Calculated properties

We ran PBE0-D3(BJ)/SMD//B3LYP-D4 on the reaction of the SiGe oxide model cluster Ge(OH)$_3$-OSiH$_3$ with HF and H$_3$O⁺ in water that breaks the Ge–O bond (reactants plus 3 explicit H2O, preformed etchant complex conc. 1 M, associative mechanism) (remark: this method missed its lab check) and found that its Gibbs free energy barrier at 25 °C (largest rise from the reactants or any preceding minimum) is 40.8 kJ mol⁻¹ and its base-10 logarithm of the per-bond Eyring rate in s⁻¹ at 25 °C and a pre-associated etchant concentration of 1 mol L⁻¹ is 5.6.

When the reaction in which H$_2$PO$_4$⁻ helps water split the Si–N bond of the silicon nitride model fragment Si(OH)$_3$-NH$_2$ in an aqueous medium (3 additional explicit H₂O, etchant at 1 mol L⁻¹, associative reaction path) is calculated with ωB97M-V/SMD//B3LYP-D4 (remark: this method missed its lab check; ωB97M-V's Si-N barriers are far below those from measured etch rates), the Gibbs free energy barrier at 25 °C (largest rise from the reactants or any preceding minimum) is 23.0 kJ mol⁻¹, the log10(k$_{Eyring}$/s⁻¹) per bond at 25 °C with 1 mol/L etchant is 8.8 and the log_10 of the second-order transition-state theory rate constant per bond in M⁻¹ s⁻¹ (25 °C, dilute limit) is 8.8.

When the aqueous cleavage of the Si-O bond of Si(CH3)3-OSi(OH)3 (a cluster model of a silylated oxide or low-k film) by water (helped by NH3) (3 additional explicit H₂O, etchant at 1 mol L⁻¹, alternative pathway (associative) rather than the lowest found) is calculated with r²SCAN-D4/SMD//B3LYP-D4 (remark: this method missed its lab check), the Gibbs free energy barrier at 25 °C (largest rise from the reactants or any preceding minimum) is 93.5 kJ mol⁻¹.

When OH⁻-mediated Ga–O bond scission in the Ga$_2$O$_3$ model cluster Ga(OH)$_2$(H$_2$O)-OGa(OH)$_2$(H$_2$O) in water (hydrolysis in 1 M etchant with 3 extra explicit solvent waters) is calculated with ωB97M-V/SMD//B3LYP-D4 (remark: this method missed its lab check; the metal has fewer neighbors than in many solids, so may react far more easily than its film; the metal may hold too few waters; ωB97M-V's barriers on metals are below measured ones; forms with a further bridge, which can be much lower, were left out), the Gibbs free energy barrier at 25 °C (largest rise from the reactants or any preceding minimum) is 28.1 kJ mol⁻¹ and the log10(k$_{Eyring}$/s⁻¹) per bond at 25 °C with 1 mol/L etchant is 7.9.

When the aqueous cleavage of the Si-O bond of Si(CH3)2-O in the ring Si(CH3)2O(SiH2O)2 (a cluster model of a low-k organosilicate) by HF (3 additional explicit H₂O, etchant at 1 mol L⁻¹, associative reaction path) is calculated with LC-ωPBE-D3(BJ)/SMD//B3LYP-D4 (remark: this method missed its lab check), the Gibbs free energy barrier at 25 °C (largest rise from the reactants or any preceding minimum) is 92.3 kJ mol⁻¹ and the log10(k$_{Eyring}$/s⁻¹) per bond at 25 °C with 1 mol/L etchant is -3.4.

When the aqueous cleavage of the Si-Si bond of SiH3-SiH3 (a cluster model of silicon) by H2F3⁻ (3 further explicit waters, etchant at 1 mol/L, an alternative to the lowest path found, associative path) is calculated with r²SCAN-D4/SMD//B3LYP-D4 (remark: this method missed its lab check), the Gibbs free energy barrier at 25 °C (largest rise from the reactants or any preceding minimum) is 93.8 kJ mol⁻¹.

When the scission of the In-N bond in [In(OH)$_3$-NH$_2$]⁻ (a model cluster for InN in alkaline media) by HF$_2$⁻ in aqueous solution (extra explicit waters: 3, etchant: 1 M, path: new group binds to the metal first) is calculated with PBE0-D3(BJ)/SMD//B3LYP-D4 (remark: this method missed its lab check; continuum solvation is poor at so high a charge; the metal has fewer neighbors than in many solids, so may react far more easily than its film; the metal may hold too few waters; ωB97M-V's barriers on metals are below measured ones), the Gibbs free energy barrier at 25 °C (largest rise from the reactants or any preceding minimum) is 28.5 kJ mol⁻¹ and the log10(k$_{Eyring}$/s⁻¹) per bond at 25 °C with 1 mol/L etchant is 7.8.

We ran LC-ωPBE-D3(BJ)/SMD//B3LYP-D4 on H$_3$PO$_4$-induced splitting of Ga(OH)$_2$(H$_2$O)-NHGa(OH)$_2$(H$_2$O) (GaN model cluster) at its Ga–N bond under aqueous conditions (extra explicit waters: 3, etchant: 1 M, path: new group binds to the metal first) (remark: this method missed its lab check; the metal has fewer neighbors than in many solids, so may react far more easily than its film; the metal may hold too few waters; ωB97M-V's barriers on metals are below measured ones; forms with a further bridge, which can be much lower, were left out) and found that its Gibbs free energy barrier at 25 °C (largest rise from the reactants or any preceding minimum) is 69.7 kJ mol⁻¹ and its log10(k$_{Eyring}$/s⁻¹) per bond at 25 °C with 1 mol/L etchant is 0.6.